Calculated properties

compound & space group & system & method & remark & result \\
\hline
Mo(HF)NF_ads → MoNF_ads + HF_ads on Mo$_2$N(001) (β phase, Mo/N surface termination) & - & - & rev-vdW-DF2 & this method missed its lab check; no saddle, as the path falls straight to the products & energy of the proposed path's top above the adsorbed reactant 0.03 eV \\
the reaction SiSiSi* → Si2* + Si* on Ru(0001) & - & - & RPBE//rev-vdW-DF2 & not checked against measurements; an adsorbate's atoms are at most weakly bonded to each other & reaction energy (each species adsorbed separately) 0.00 eV \\
clean Mo(110) & - & inhibitor layer of bis(dimethylamino)dimethylsilane (bound by SiMe2(NMe2)2 → SiC6H17N2* + ½ H2), 1.54 nm² supercell, coverage of 0.7 molecules/nm² & r2SCAN+rVV10 & - & work function 3.46 eV \\
gallium nitride & - & Zn interstitial defect, charge state +2 & DFT (PBEsol) & - & distance from Zn to N (the 4th to 6th nearest N) 2.55 Å; stretching force constant between Zn and N (the 4th to 6th nearest N) -0.3 eV/Å² \\
disordered RuO2 layer on Ru(0001), with 3.8 OH per nm² (a model of ruthenium's native oxide) versus amorphous SiO2 with 4.1 OH per nm² & - & initial uptake of MoCl5 after the inhibitor (dimethylamino)trimethylsilane (100 Pa; a layer with a one-molecule gap in each cell wherever it stays), precursor at 10 Pa & transition-state theory on r2SCAN+rVV10 (no better than guessing on published processes) & this method missed its lab check on sticking probabilities; first steps on ideal surfaces, not a film's selectivity; one patch of a glass that a learned potential made; the limits are for a further step that takes 1 s or no time; the slab has a lower form; this approach missed its lab check on selectivity; uptake on oxidised Ru may be too low & lower limit of log10 of the uptake rate on oxidised Ru over that on SiO2 (250 °C) 1.0; upper limit of log10 of the uptake rate on oxidised Ru over that on SiO2 (250 °C) 6.2 \\
clean Cu$_2$O(111) surface & - & ordered monolayer of the sulfonic acid C18H38O3S (R-SO3H → RSO3* + H*, R = octadecyl, H* on a surface anion), 1-molecule cell, 3.23 molecules/nm² & rev-vdW-DF2 & this kind of calculation missed its lab check; such tilts were far too large; a non-stoichiometric surface may be more stable; includes a rearrangement of the surface & tilt of the tails from the surface normal 53 degrees \\
gas-phase reaction CH3C(O)CHCCH2 → CH3CO + CH2CCH & - & - & a collision-limit estimate on ωB97M(2)//PBE0-D3(BJ) with Lindemann falloff & not checked against measurements & log10 of an upper bound on the rate constant in s⁻¹ (300 °C, in 100 Pa of N2) -9.5 \\
clean Si-Co-Si trilayer-terminated CoSi$_2$(111) & - & C atom (bonded to H, O and 2 C) of intact adsorbed AlMe2(OiPr), surface coverage 0.91 nm⁻² & r2SCAN+rVV10 & at best metastable, as a reacted form is lower & bond length C-H 1.10 Å; bond length C-O 1.48 Å; bond length C-C 1.51 Å; height above the adsorbate-free surface's top heavy atom 2.6 Å \\
isolated neutral P–Pb atom pair & - & lowest electronic state found, classical scattering, repulsive part of the potential, P projectile on a stationary Pb target, lab-frame energy & scalar-relativistic r2SCAN & not checked against measurements & nuclear stopping cross section (at 115 eV) 113 eV Å²; nuclear stopping cross section (at 345 eV) 209 eV Å²; nuclear stopping cross section (at 1149 eV) 375 eV Å²; nuclear stopping cross section (at 3448 eV) 567 eV Å² \\
amorphous In-Ga-Zn oxide (In:Ga:Zn = 1:1:4) & - & In atom (neighbours O at 2.11, 2.18, 2.18, 2.23, 2.25 and 2.35 Å; nearest metal Zn at 3.03 Å; 4.49 Å from the defect) at an O vacancy (charge +1; the missing O was bonded to 4 Zn; nearest metals Zn at 1.8 Å, Zn at 1.9 Å, Zn at 2.0 Å, Zn at 2.3 Å and Ga at 3.5 Å) & HSE06 on r2SCAN geometries & a learned potential made the glass; this form is never the stable one in HSE06 & net s spin on the atom (in its PAW sphere) 0.001 electrons; net p spin on the atom (in its PAW sphere) 0.000 electrons; net d spin on the atom (in its PAW sphere) 0.000 electrons \\
cleavage of oxygen from surface-bound CF$_2$C(O)CHC(CF$_3$)O, with CF$_3$CCHC(CF$_2$)O and O both staying adsorbed, on θ-CuAl$_2$(001) terminated by aluminum & - & - & harmonic transition-state theory on r2SCAN+rVV10//rev-vdW-DF2 & the same calculation in rev-vdW-DF2 missed its lab check on barriers; further bonds break past the saddle & log10 of the forward rate constant in s⁻¹ (200 °C) 10.1; log10 of the forward rate constant in s⁻¹ (300 °C) 10.6; log10 of the forward rate constant in s⁻¹ (400 °C) 11.0; log10 of the backward rate constant in s⁻¹ (300 °C, per site at unit coverages) -3.6 \\
amorphous InGaZnO4 & - & In atom (bonded to 5 O; 3.40 Å from the defect) at interstitial H (charge -1; as H on metal; nearest metals Zn at 1.8 Å, In at 2.0 Å, Ga at 2.8 Å, Ga at 3.1 Å and In at 3.2 Å) & r2SCAN meta-GGA & not checked against measurements; a learned potential made the glass; usually not the lowest form at this charge; without the cell's charged background, about 0.2 eV higher per unit of positive charge; with the core hole its sign may differ & initial-state In 1s binding-energy shift (relative to its element's mean in the defect-free film) -0.28 eV; initial-state In 1s binding-energy shift (relative to the same atom without the defect) 0.13 eV \\
amorphous indium gallium zinc oxide with an atomic ratio of In:Ga:Zn = 1:3:2 & - & O atom (bonded to 1 In, 2 Ga and 1 Zn; 3.58 Å from the defect) at an O vacancy holding one H (charge +1; as H on metal; the missing O was bonded to 3 Ga and 1 Zn; nearest metals Ga at 1.8 Å, Ga at 2.2 Å, Ga at 2.3 Å, Zn at 2.3 Å and Ga at 2.9 Å) & LAK on r2SCAN geometries & such values missed their lab check; a learned potential made the glass & quadrupole coupling C_Q of ¹⁷O 2.84 MHz \\
cubic tungsten & No. 229 & S_i at the pure edge dislocation, b = (1/2)⟨111⟩,, b = 1/2⟨111⟩, line direction ⟨112⟩, slip plane (110), defect spacing of 7.7 Å along the line & DFT (PBEsol) & - & distance from S to its nearest atom (at the core) 2.27 Å; Löwdin charge of S (at the core) 0.17 e; distance of its best site from the core's centre 1.7 Å; excess Voronoi volume of its best site in the clean core 7.8 % \\
amorphous gallium-zinc oxide (5:1 Ga:Zn) & - & O atom (bonded to 2 Ga and 1 Zn at 1.84 to 2.08 Å), quenched, defect-free, sample ID 2 & HSE06 on r2SCAN geometries & such values missed their lab check; a learned potential made the glass & quadrupole coupling C_Q of ¹⁷O 3.57 MHz \\
homogeneous gas reaction in which SiH(CH$_3$)$_3$ and Si$_2$H$_6$ swap ligands to yield SiH$_2$(CH$_3$)$_2$ and CH$_3$SiH$_2$SiH$_3$ & - & - & ωB97X-D3(BJ) & - & Si-H distance (new bond in the first product) 1.49 Å; Si-H Mayer bond order (new bond in the first product) 0.95; Hirshfeld charge on the Si in the first product 0.34 e; Si-C distance (new bond in the second product) 1.88 Å; Si-C Mayer bond order (new bond in the second product) 1.11; Hirshfeld charge on the Si at the reaction site in the second product 0.23 e \\
wurtzite Al0.75Sc0.25N with Ga on 8.33% of the cation sites & - & stress-free, one quasi-random Al32Sc12Ga4N48 cell & DFT-LDA & - & static permittivity perpendicular to c (at fixed strain) 9.54; static permittivity along c (at fixed strain) 12.51 \\
isolated neutral Mg–P atom pair & - & ΔE = E$_{pair}$ − ΣE_atom, lowest electronic state identified & scalar-relativistic PBE0 & not checked against measurements & interaction energy (0.125 Å apart) 9277.4 eV; interaction energy (0.15 Å apart) 6838.4 eV; interaction energy (0.2 Å apart) 4025.4 eV; interaction energy (0.25 Å apart) 2532.4 eV; interaction energy (0.3 Å apart) 1686.0 eV; interaction energy (0.35 Å apart) 1183.4 eV \\
Si dangling bond back-bonded to three Si atoms near the nitrided SiO$_2$/Si(001) interface & - & 1.4 Å from interface 1 on the Si side & HSE06 hybrid DFT & one site in one model; this method failed its lab check & transition level above valence band of Si (0/-1) 0.82 eV; transition level below conduction band of Si (0/-1) 0.31 eV; transition level above valence band of amorphous SiO2 (0/-1) 4.63 eV; transition level below conduction band of amorphous SiO2 (0/-1) 2.84 eV \\
silicon & - & Sc interstitial defect, charge 0, spin 3/2, about Td symmetry, nucleus: Si with 4 Si at 2.35 to 2.36 Å, 8.06 Å from the atom with the most spin, mean of 24 alike & DD-PBE0 on HSE06 geometries & the ground state is unsure; sensitive to the k-mesh; the isotropic part lacks core polarization & isotropic ²⁹Si hyperfine coupling a -4.15 MHz; axial ²⁹Si hyperfine coupling b (A∥ = a + 2b) -0.06 MHz \\
gaseous Zr(OMe)3(SH) & - & - & PBE0-D3(BJ) & - & Zr-O distance (centre to ligand) 1.910 Å; Zr-S distance (centre to ligand) 2.494 Å; intrinsic atomic orbital charge on the central Zr 1.50 e; Bader charge on the central Zr 2.54 e \\
SiHN(CH$_3$)$_2$* → N(CH$_3$)$_2$* + SiH* on the Si-terminated ZrSi$_2$(021) surface (c < a < b) & - & - & rev-vdW-DF2 & this method missed its lab check & activation barrier from the adsorbed reactant 0.34 eV \\
AlN(0001), with three F for every four top Al atoms & - & surface Al atom (bonded to 3 N and 2 F; 1.7 Å below the adsorbate-free surface's top heavy atom) beside reacted SiCl4 (split into Cl3Si (on F) and Cl (on Al)), coverage 1.00 per nm² & PBEsol ΔSCF on r2SCAN+rVV10 geometries & its lab check passed, but had no case like this; the slab has an unscreened polarization field; the slab's own field lowers the top's lines by roughly 0.55 eV against the substrate's; its calibration, in a metal, may not carry over; other products may be lower & core-level Al 2p3/2 binding energy (from the vacuum level of the adsorbate-free surface, calibrated to one measured line) 80.71 eV \\
bare NiSi (010) substrate (Pnma axes, b < a, c) & - & C atom (in C5H5Mg; bonded to H, 2 C and Mg; one of 5 alike) of reacted MgCp2 (split into C5H5Mg (on Ni) and C5H5 (on Ni and Si)), surface coverage 0.89 nm⁻² & PBEsol ΔSCF on r2SCAN+rVV10 geometries & not checked against measurements; the thin slab distorts; the surface is metastable, as it has a lower form; other products may be lower; a charge-transfer final state, so the main line may lie higher & core-level C 1s binding-energy shift (relative to C bonded to H, 2 C and Mg in gaseous MgCp2, after adding the adsorbate-free surface's work function) -0.84 eV \\
elementary step *SiI$_3$N(C(CH$_3$)(NCH(CH$_3$)$_2$))(CH(CH$_3$)$_2$) → *SiI$_2$N(C(CH$_3$)(NCH(CH$_3$)$_2$))(CH(CH$_3$)$_2$) + *I on the Co/Si termination of CoSi(100) & - & - & RPBE//rev-vdW-DF2 & not checked against measurements; an adsorbate has partly split; a lower, chelated state may have been missed & reaction energy (each species adsorbed separately) -0.58 eV \\
the gas-phase reaction Sr(NEtMe)2 → Sr(NHMe)(NEtMe) + C2H4 & - & - & ωB97M(2)//PBE0-D3(BJ) & not checked against measurements & reaction enthalpy at 298 K 91.1 kJ/mol \\
OH-terminated SiO$_2$(101) (α-cristobalite, single silanols, 4.9 OH nm⁻²) & - & etch step (*O)3Si(CF3) + HF(g) + H2O(g) → (*O)2SiF(CF3) + *OH + H2O(g) (HF breaking the Si-O back bond, with H2O as the proton's relay), 1.63 nm² surface cell & HSE06-D3(BJ)//r2SCAN+rVV10 & not checked against measurements; the product is barely a minimum & reaction energy (from the separated reactants to the adsorbed products, before desorption) 0.34 eV \\
hydrogenated amorphous silicon carbonitride (SiCN:H) with 39% H (modelled as Si36N22C28H54) & - & reaction Si-CH3 + HCl → Si-Cl + CH4 of one molecule with one Si-CH3 bond, at one 1.86 Å bond picked as typical, with the attacked Si bonded to 2 N and 2 C, and the leaving C to 3 H and 1 Si at angles of 110°, 110° and 113° to the bond & rev-vdW-DF2 on r2SCAN+rVV10 geometries & the same calculation in r2SCAN+rVV10 missed its lab check on reaction energies; the glass is a bond-switching model & reaction energy (from the free gas and the empty glass, with the by-product removed to the gas, negative if favourable) -1.24 eV \\
hydroxylated m-ZrO$_2$($\bar{1}$11) with 4.5 bridging OH/nm² & - & reaction O-H* + butanal → O-(butanal·H)*, 1.33 nm² supercell, gas pressure 10 Pa & transition-state theory on HSE06-D3(BJ)//r2SCAN+rVV10 & r2SCAN+rVV10 missed its lab check on sticking probabilities; includes a rearrangement of the surface; the product can fall back, so it assumes a further step that takes 1 s & log10 of the net rate per site in s⁻¹, ignoring competing reactions (150 °C) -7.6; log10 of the net rate per site in s⁻¹, ignoring competing reactions (250 °C) -8.9; log10 of the net rate per site in s⁻¹, ignoring competing reactions (350 °C) -9.8; log10 of the net rate per site in s⁻¹, ignoring competing reactions (450 °C) -10.5 \\
O vacancy in the near-interface region of amorphous Al$_2$O$_3$ on (001)-oriented bixbyite In$_2$O$_3$ & - & z = 5.2 Å into amorphous Al$_2$O$_3$, with z = 0 at interface 1 & TASK & one site in one model; the defect moves or rebonds away from this site; a nearby site is lower; a lower state of another sort isn't counted; a lower structure may be missing; the same calculation in HSE06 missed its lab check & transition level above valence band of bixbyite In2O3 (+2/+1) 1.60 eV \\
isolated neutral B–Ag atom pair & - & b = 0 trajectory on the lowest electronic state found, as a function of relative translational energy & scalar-relativistic LDA & not checked against measurements & distance of closest approach (at 1000 eV) 0.3874 Å; distance of closest approach (at 3000 eV) 0.2468 Å \\
pre-reactive complex for gas-phase ligand exchange between ReCl$_5$ and Si$_2$H$_6$ to form ReHCl$_4$ and SiH$_3$SiH$_2$Cl & - & total spin 1 & PW6B95-D3(BJ)//ωB97X-D3(BJ) (ωB97X-V for some structures) & not checked against measurements; strong spin-orbit coupling is left out & enthalpy at 298 K relative to the separated reactants -15.9 kJ/mol \\